Calculated properties

Ge at the hcp Ru Σ13 (31-40)[0001] symmetric tilt boundary, substituted for Ru where the boundary is most open, one solute atom per 0.83 nm² of grain boundary / r²SCAN (remark: this method missed its lab check) / segregation energy relative to a substitutional site in bulk Ru (negative = favorable segregation) -0.44 eV